With r2SCAN ΔSCF, we obtain for a Be–vacancy defect pair (Be(Al)–V(As)) in zinc-blende AlAs (space group #216) (charge +2, atom: Be with 3 As at 2.21 Å, part of the defect) (remark: such values missed their lab check, which had only other elements; one k-point can split like atoms by about 0.3 eV; less sure, as charge may have moved towards the hole) a Be 1s core-level shift with respect to Be_Al in the -1 charge state of 1.36 eV.
With HSE06 ΔSCF on r2SCAN geometries, we obtain for a Be–O defect pair (Be(Ga)–O(As)) in zinc-blende GaAs (space group #216) (charge 0, atom: Be with 3 As at 2.21 Å, part of the defect) (remark: such values missed their lab check, which had only other elements; one k-point can split like atoms by about 0.3 eV) a Be 1s core-level shift with respect to Be_Ga in the -1 charge state of 0.77 eV.